DFT results

- Bi on H-terminated diamond(110): DFT-r2SCAN interface energy -0.48 J/m²
- GaAs/In0.375Al0.625P on GaAs(001): HSE06 with spin–orbit coupling electron barrier from the first layer into the second 0.039 eV, hole barrier from the first layer into the second 0.798 eV, calculated first layer's gap 1.304 eV, calculated second layer's gap 2.141 eV
- orthorhombic ScAlN₂ (010) [wurtzite (10-10)]/rhombohedral RbTbS₂ (101̄1) interface: r2SCAN+rVV10 with HSE06 band edges (remark: 4f levels left out) valence offset (film less substrate) 1.66 eV, conduction offset (film less substrate) 2.74 eV
- orthorhombic P (010)/X₁-La₂SiO₅ (010) interface: r2SCAN+rVV10 with HSE06 band edges valence offset (film less substrate) 2.85 eV, conduction offset (film less substrate) -3.00 eV
- 1L-SnSe/As (0001) interface: r2SCAN+rVV10 with HSE06 band edges (remark: this method failed a lab check: a barrier's change between two contacts, against spectra) electron barrier 1.114 eV, hole barrier 0.431 eV
- cubic GaN (110) on a cubic RuSi (110) substrate: r2SCAN+rVV10 work of separation 2.77 J/m², shortest distance across 1.73 Å, interface dipole -1.25 eV
- amorphous Ti0.6Sr0.4O1.6 on Si: DFT-r2SCAN (remark: a learned potential made the glass; this method failed its lab check) insulator density 3.803 g/cm³, insulator's optical permittivity 3.716
- Al₀.₃₁₂₅Ga₀.₆₈₇₅As₀.₉₃₇₅P₀.₀₆₂₅/AlAs heterojunction, (001) orientation, at the in-plane lattice constant of AlAs: HSE06 with spin–orbit coupling electron barrier from the first layer into the second -0.141 eV, hole barrier from the first layer into the second 0.395 eV, calculated first layer's gap 1.739 eV, calculated second layer's gap 1.992 eV
- HfNi2Si2 on c-BN(110): r2SCAN with HSE06 band edges (remark: this method failed its lab check) electron barrier 2.90 eV, hole barrier 2.88 eV
- ReB₂/F-terminated diamond (111): r2SCAN with HSE06 band edges (remark: this method failed its lab check) electron barrier 0.74 eV, hole barrier 4.55 eV
- Cu (111) coating on Mo₂C (111): r2SCAN+rVV10 work of separation 3.08 J/m², work of adhesion (at most twice the metal's surface energy) 3.08 J/m², contact angle 49 degrees, spacing 1.32 Å [observed: Cu on Mo2C: work of adhesion 2.5 J/m² (1373 K, liquid metal, nonreactive, contact angle)]
- cubic CaS (100) on a cubic Si (100) substrate: r2SCAN+rVV10 work of separation 1.11 J/m², shortest distance across 2.34 Å, interface dipole -2.22 eV
- In₀.₁₈₇₅Al₀.₈₁₂₅Sb/GaSb heterojunction, (001) orientation, at the in-plane lattice constant of InAs₀.₆₂₅Sb₀.₃₇₅: HSE06 with spin–orbit coupling electron barrier from the first layer into the second -0.711 eV, hole barrier from the first layer into the second -0.470 eV, calculated first layer's gap 1.449 eV, calculated second layer's gap 0.268 eV
- fcc Ag (111) on a cubic Cu₃VS₄ (110) substrate: r2SCAN+rVV10 shortest distance across 2.53 Å, interface dipole 0.19 eV
- a-Si₀.₆Sc₀.₄O₁.₈ in contact with Si: DFT-r2SCAN (remark: a learned potential made the glass; this method failed its lab check) insulator density 2.682 g/cm³, insulator's optical permittivity 2.716
- I-42d CuAlSe2(110) on I-42d CuInS2(110), fit 2: DFT-HSE06 valence offset (film less substrate) 0.05 eV
- film of CoHf on a-HfO₂: DFT-r2SCAN (remark: a learned potential made the glass) work function of the parted electrode 3.597 eV, unrelaxed work of separation 3.546 J/m²
- CuPd (110) coating on brookite-type TiO₂ (001): r2SCAN+rVV10 spacing 1.83 Å
- SnS₂/HfNCl van der Waals heterostructure: r2SCAN+rVV10 with HSE06 band edges electron barrier from the lower sheet into the upper -0.830 eV
- Be (0001) coating on BAs (110): r2SCAN+rVV10 (remark: this method failed its lab check) work of separation 1.69 J/m², work of adhesion (at most twice the metal's surface energy) 1.69 J/m², contact angle 99 degrees
- P21/c Ba3As14(010) on Pnma SrY2O4(001): r2SCAN+rVV10 with HSE06 band edges valence offset (film less substrate) 2.25 eV, conduction offset (film less substrate) -1.30 eV
- I-42d CuInSe2(110) on I-42d ZnSnP2(110): r2SCAN+rVV10 with dielectric-dependent hybrid r2SCAN band edges (remark: not checked against measurements) valence offset (film less substrate) 0.08 eV, conduction offset (film less substrate) -0.93 eV
- ZnS₀.₃₁₂₅Te₀.₆₈₇₅/Zn₀.₃₇₅Cd₀.₆₂₅S₀.₃₁₂₅Se₀.₆₈₇₅ heterojunction, (110) orientation, at the in-plane lattice constant of InP: HSE06 with spin–orbit coupling electron barrier from the first layer into the second -0.709 eV, hole barrier from the first layer into the second 0.767 eV, calculated first layer's gap 1.724 eV, calculated second layer's gap 1.782 eV
- cubic LaS (100)/orthorhombic GeSe (100) interface: r2SCAN+rVV10 with HSE06 band edges (remark: this method failed a lab check: a barrier's change between two metals on one substrate) electron barrier 0.03 eV, hole barrier 1.30 eV